Computed values

* ScInW₂O₈ (P3̄m1, no. 164), pressure: 4 GPa: TASK calculated VBM–CBM gap 3.3 eV
* MgSc₄Zr (P4/mmm, no. 123): r2SCAN lattice parameter a 3.243 angstrom, unit-cell parameter c 13.74 angstrom, ρ 3.395 g/cm^3, average nearest-neighbor distance 3.206 angstrom, mean interatomic distance between magnesium and its 12 nearest neighbouring atoms 3.220 angstrom